Simulation summary

Ga3AlN2P2 (R3m) by LDA (remark: doubtful: it includes the strain energy of another functional's geometry) => formation energy per atom -0.4 eV per atom
hexagonal HfCuZn₄ (P6/mmm) by r²SCAN => formation energy per atom -0.1 eV per atom
trigonal SrCa₂P₂ (P-3m1) by RPA@r2SCAN => formation energy per atom -1.3 eV per atom
Zr3V3N4 (R32) by r2SCAN+SOC => formation energy per atom -1.2 eV per atom